Computed values

Within r2SCAN meta-GGA, the complex formed by H at an interstitial site and N at an interstitial site in 4H-SiC (4H polytype, charge 0, Cs symmetry, atom: the defect's H, with 1 C as neighbours) is found to have an on-site force constant along the stiffest axis (all other atoms fixed) of 30.5 eV/Å², a self-force constant along the middle principal axis with the rest of the lattice frozen of 7.96 eV/Å², an on-site IFC (softest axis, other atoms fixed) of 4.32 eV/Å² and a decrease in harmonic zero-point energy on replacing hydrogen with deuterium of 96 meV.
gaseous CHF2CF2CHF2 (name: 1,1,2,2,3,3-hexafluoropropane) was studied in binary-encounter-Bethe (BEB) theory on Hartree-Fock orbitals with an ωB97M-V threshold (remark: not checked against measurements; its ionization threshold is unsure), where its total electron ionization cross section at 200 eV equals 9.55 Å², its total electron ionization cross section at 500 eV equals 6.44 Å² and its total electron ionization cross section at 1000 eV equals 4.13 Å².
Within r2SCAN meta-GGA, wurtzite AlN with Si on 6.25% of the cation sites and compensating vacancies on 2.08% of the cation sites ((0001) film at +3% biaxial strain, one quasi-random Al44Si3N48 cell, single domain) (remark: not checked against measurements) is found to have a stress-form piezoelectric constant (e33) of 2.08 C m⁻², a stress-form piezoelectric constant (e31) of -0.40 C m⁻², a stress-form piezoelectric constant (e15) of -0.11 C m⁻² and a clamped-film piezoelectric coefficient e31,f of -1.11 C m⁻².
Within HSE06 ΔSCF on r2SCAN+rVV10 geometries, a Hf atom (in Cl3Hf; bonded to 3 Cl, and to 2 Si of the surface) of reacted HfCl4 (split into Cl3Hf (on Si) and Cl (on Si)) on bare Si(111), with adatoms and rest atoms (2×2) (surface concentration Γ = 0.65 nm⁻²) (remark: not checked against measurements; the real surface's full reconstruction is left out; other products may be lower; less sure, as electrons probably drifted into a level that the hole pulls down; less sure for a transition metal in a compound) is found to have a ΔBE(Hf 4f7/2) vs. gas-phase HfCl4 (reference Hf bonded to 4 Cl) of -3.40 eV.